Simulation summary

When a neutral palladium monovacancy in Ta2PdSe6 (space group C2/m, monoclinic) (periodic cell with 45 atoms) is calculated with r²SCAN+rVV10, the mean radial shift ⟨Δr⟩ of the defect's first neighbours (negative if inward) is 0.005 Å and the maximum host-atom displacement is 0.135 Å.